Simulation summary

compound; system; method; remark; total ionization cross section at an incident electron energy of 50 eV [Å²]; total ionization cross section at an incident electron energy of 70 eV [Å²]; total ionization cross section at an incident electron energy of 100 eV [Å²]; total ionization cross section at an incident electron energy of 200 eV [Å²]; total ionization cross section at an incident electron energy of 500 eV [Å²]; total ionization cross section at an incident electron energy of 1000 eV [Å²]
gaseous SnH2(NMe3); name: dihydrido(trimethylamine)tin; binary-encounter-Bethe (BEB) theory on Hartree-Fock orbitals with an ωB97M-V threshold; not checked against measurements; 15.3; 15.6; 14.8; 11.3; 6.47; 3.88
gaseous Hf(NMe2)2(OH); name: bis(dimethylamido)(hydroxo)hafnium; binary-encounter-Bethe (BEB) theory on Hartree-Fock orbitals with an ωB97M-V threshold; "not checked against measurements; Hartree-Fock's electronic state may differ from DFT's"; 20.7; 22.0; 21.5; 17.2; 10.2; 6.18
gaseous Ta(NtBu)(OH)2; name: (tert-butylimido)dihydroxotantalum; binary-encounter-Bethe (BEB) theory on Hartree-Fock orbitals with an ωB97M-V threshold; "not checked against measurements; Hartree-Fock's electronic state may differ from DFT's"; 19.1; 20.5; 20.2; 16.4; 9.77; 5.96
gaseous RuEt(CO); name: carbonyl(ethyl)ruthenium; binary-encounter-Bethe (BEB) theory on Hartree-Fock orbitals with an ωB97M-V threshold; "not checked against measurements; Hartree-Fock's electronic state may differ from DFT's"; 13.6; 14.5; 14.2; 11.6; 6.96; 4.26
gaseous Zn(NEt2)2; name: bis(diethylamido)zinc; binary-encounter-Bethe (BEB) theory on Hartree-Fock orbitals with an ωB97M-V threshold; not checked against measurements; 26.9; 28.7; 28.2; 22.9; 13.8; 8.48
gaseous In(iPr)3; name: triisopropylindium; binary-encounter-Bethe (BEB) theory on Hartree-Fock orbitals with an ωB97M-V threshold; not checked against measurements; 27.7; 29.3; 28.5; 22.6; 13.3; 8.10
gaseous MoO(acac)2; name: bis(acetylacetonato)oxomolybdenum; binary-encounter-Bethe (BEB) theory on Hartree-Fock orbitals with an ωB97M-V threshold; "not checked against measurements; its ionization threshold is unsure; Hartree-Fock's electronic state may differ from DFT's"; 30.3; 33.1; 33.2; 27.4; 16.6; 10.2
gaseous Zr(MeCp)2(OMe); name: methoxobis(methylcyclopentadienyl)zirconium; binary-encounter-Bethe (BEB) theory on Hartree-Fock orbitals with an ωB97M-V threshold; "not checked against measurements; Hartree-Fock's electronic state may differ from DFT's"; 34.0; 36.0; 35.0; 27.8; 16.3; 9.88
gaseous V(OiPr); name: isopropoxovanadium; binary-encounter-Bethe (BEB) theory on Hartree-Fock orbitals with an ωB97M-V threshold; "not checked against measurements; Hartree-Fock's electronic state may differ from DFT's"; 12.6; 13.4; 13.1; 10.6; 6.39; 3.92
gaseous ZrF(NMe2)2; name: bis(dimethylamido)fluorozirconium; binary-encounter-Bethe (BEB) theory on Hartree-Fock orbitals with an ωB97M-V threshold; "not checked against measurements; Hartree-Fock's electronic state may differ from DFT's"; 19.2; 20.5; 20.2; 16.4; 9.78; 5.97
gaseous Ir(EtCp)2; name: bis(ethylcyclopentadienyl)iridium; binary-encounter-Bethe (BEB) theory on Hartree-Fock orbitals with an ωB97M-V threshold; "not checked against measurements; Hartree-Fock's electronic state may differ from DFT's"; 37.1; 39.0; 37.9; 30.0; 17.6; 10.7
gaseous TaCl2Br2; name: dibromodichlorotantalum; binary-encounter-Bethe (BEB) theory on Hartree-Fock orbitals with an ωB97M-V threshold; "not checked against measurements; Hartree-Fock's electronic state may differ from DFT's"; 16.7; 17.3; 16.5; 12.7; 7.28; 4.37